{"compound": "cubic Ag₂₇Al₄Ir", "space_group": "Pm3̄m", "system": "(111) surface plane", "method": "r2SCAN", "remark": "on the IrAg15 side of (111), O next to Ag, H to Ir", "kinetic barrier to dissociative adsorption of H₂O gas with the r2SCAN meta-GGA [eV]": 0.37, "r²SCAN barrier height ΔE‡ for dissociating adsorbed H₂O [eV]": 0.73, "transition-state energy ETS for dissociative adsorption of H₂O (r²SCAN) [eV]": 0.37, "dissociative chemisorption energy of H₂O with fragments on neighbouring sites at the r²SCAN level [eV]": -0.58}
{"compound": "Ba2Y2Si2O9", "space_group": "P21/c", "method": "r2SCAN0", "volume [Å^3/atom]": 15}